First-principles data

formula & space group & method & result \\
\hline
Sc2Ga3Al & P63/mmc, No. 194 & r²SCAN & average volume of scandium atoms by Bader partitioning 12.7 Å^3; average volume of gallium atoms by Bader partitioning 21.4 Å^3; average volume of aluminum atoms by Bader partitioning 14.4 Å^3 \\
CsK2CuF6 & P21/c, No. 14 & r²SCAN & average volume of cesium atoms by Bader partitioning 35.3 Å^3; average volume of potassium atoms by Bader partitioning 19.5 Å^3; average volume of copper atoms by Bader partitioning 7.1 Å^3; average volume of fluorine atoms by Bader partitioning 15.8 Å^3 \\
CeP & Pm-3m & r²SCAN & average volume of cerium atoms by Bader partitioning 20.0 Å^3; average volume of phosphorus atoms by Bader partitioning 24.6 Å^3 \\
Y3Sc7Ir4 & C2/m, No. 12 & r²SCAN & average volume of yttrium atoms by Bader partitioning 18.1 Å^3; average volume of scandium atoms by Bader partitioning 14.5 Å^3; average volume of iridium atoms by Bader partitioning 38.8 Å^3 \\
Y2Ir9B6 & P6/mmm & r²SCAN & average volume of yttrium atoms by Bader partitioning 14.6 Å^3; average volume of iridium atoms by Bader partitioning 18.5 Å^3; average volume of boron atoms by Bader partitioning 6.5 Å^3 \\
Ni(O2)Cl & P-1, No. 2 & r²SCAN+U+rVV10 & average volume of nickel atoms by Bader partitioning 9.3 Å^3; average volume of chlorine atoms by Bader partitioning 24.7 Å^3; average volume of oxygen atoms by Bader partitioning 11.4 Å^3 \\
WRu3 & P63/mmc, No. 194 & r²SCAN & average volume of tungsten atoms by Bader partitioning 13.2 Å^3; average volume of ruthenium atoms by Bader partitioning 14.3 Å^3 \\
U2Ru3Be & R-3m, No. 166 & r²SCAN & average volume of uranium atoms by Bader partitioning 18.4 Å^3; average volume of ruthenium atoms by Bader partitioning 18.4 Å^3; average volume of beryllium atoms by Bader partitioning 2.8 Å^3 \\
HoTi2Ga4 & I4/mmm, No. 139 & r²SCAN & average volume of holmium atoms by Bader partitioning 16.6 Å^3; average volume of titanium atoms by Bader partitioning 12.3 Å^3; average volume of gallium atoms by Bader partitioning 20.3 Å^3 \\
Pd6Ge2Si & P-62m, No. 189 & r²SCAN & average volume of palladium atoms by Bader partitioning 15.9 Å^3; average volume of germanium atoms by Bader partitioning 13.4 Å^3; average volume of silicon atoms by Bader partitioning 9.8 Å^3 \\
AlGeS & R-3m, No. 166 & r²SCAN+rVV10 & average volume of aluminum atoms by Bader partitioning 7.0 Å^3; average volume of germanium atoms by Bader partitioning 24.8 Å^3; average volume of sulfur atoms by Bader partitioning 34.6 Å^3 \\
Ni2B & C2/m, No. 12 & r²SCAN & average volume of nickel atoms by Bader partitioning 9.7 Å^3; average volume of boron atoms by Bader partitioning 6.8 Å^3 \\